PBEsol predicts that InSi₂NbO₈ [No. 119] has a lattice constant a of 6.525 Å, a lattice constant c of 5.968 Å, a density of 5.122 g/cm³ and a mean distance to the nearest neighbour of 1.708 Å.